Simulation summary

[optB88-vdW] AgAlSiTe4 (space group I-4), neutral Al vacancy, 35-atom cell, from the pure elements (remark: doubtful: it includes the strain energy of another functional's geometry): defect formation energy = 2.9 eV
[r²SCAN] monoclinic W₂Mo₂GeSi₇ (space group Cm), neutral missing W atom (v_W) (next to 2 Ge and 8 Si), 36-atom supercell, referenced to the pure elements: defect formation energy = 3.1 eV
[GGA-PBEsol] rhombohedral magnesium silver germanide (Mg₄Ag₃Ge) (space group R-3m), neutral missing Ge atom (v_Ge), 32-atom supercell, referenced to the pure elements: defect formation energy = 0.6 eV
[MACE-MPA-0 (machine-learned potential)] monoclinic Hf₂Sn₂S₇Se (space group Pm), neutral missing S atom (v_S) (site 6 of 7), 24-atom supercell, referenced to the pure elements (remark: doubtful: it includes the strain energy of another functional's geometry): defect formation energy = 1.9 eV
[GGA-PBEsol] trigonal Nb₂V₂CN₃ (space group P3m1), neutral missing C atom (Va_C), 32-atom supercell, referenced to the pure elements: defect formation energy = 1.0 eV
[rVV10] In3Ga5TeSe7 (space group P3m1), neutral In vacancy (site 2 of 3), 48-atom cell, from the pure elements: defect formation energy = 1.9 eV
[LDA] monoclinic yttrium scandium aluminum nitride (YSc₄AlN₆) (space group C2/m), neutral Al antisite on the Sc site (Al_Sc) (site 2 of 2), 36-atom supercell, referenced to the pure elements (remark: doubtful: it includes the strain energy of another functional's geometry): defect formation energy = 2.1 eV
[r²SCAN] trigonal Hf-Rh-In compound Hf₃Rh₂In₃ (space group P31m), neutral Hf antisite on the Rh site (Hf_Rh), 48-atom supercell, referenced to the pure elements: defect formation energy = 3.8 eV
[GGA-PBEsol] LaRhPdGa2 (space group P4/nmm), neutral Rh vacancy, 30-atom cell, from the pure elements: defect formation energy = 1.7 eV
[PET-OMat-S (machine-learned potential)] tetragonal Pt-Au-Zn compound PtAu₂Zn (space group I-4m2), neutral Pt antisite on the Au site (Pt_Au) (site 2 of 2), 32-atom supercell, referenced to the pure elements: defect formation energy = 0.0 eV
[GGA-PBEsol] Tl2PtCl5Br (space group I4mm), neutral Br vacancy, 36-atom cell, from the pure elements: defect formation energy = 1.6 eV
[GGA-PBEsol] Cd5STe4 (space group Cm), neutral H interstitial, 30-atom cell, from the pure elements (remark: doubtful): defect formation energy = 1.5 eV